At the r2SCAN molecular dynamics level, the recoil ejection of ZnCl from the surface of reconstructed amorphous InGaZnO4 with OH, plus 3.4 HCl per nm² (single trajectory, 5.227 eV kick to the whole ZnCl group along the outward normal (2 Zn-O surface bonds, Zn 1.08 Å below the topmost atom), 1.16 nm² cell at 0 K, fragment taken as the kicked atoms with the ligands they carried, less any lost on the way) (remark: may be off, as the trajectory didn't conserve energy well; a learned potential made the glass) shows a rise of the departing fragment (at 16.3 fs) of 0.50 Å, a rise of the departing fragment (at 34.3 fs) of 1.01 Å, a rise of the departing fragment (at 56.8 fs) of 1.51 Å, a rise of the departing fragment (at 85.3 fs) of 2.01 Å, a rise of the departing fragment (at 121.3 fs) of 2.52 Å and a rise of the departing fragment (at 167.8 fs) of 3.00 Å.